compound  symmetry  case  theory  calculated electronic band gap [eV]
RbCs2P  Fm-3m, #225  -  TASK  2.33
ordered BeSn0.5Si0.5P2  I-4, #82  -  hybrid DFT (HSE06)  1.63
NaSr2LaSe4  P2/m, #10  (001) in-plane biaxial strain of -1.5%  M06-SX  2.41
Mg3Cd3Se2Te4  P3m1, #156  -  evGW@r2SCAN  2.26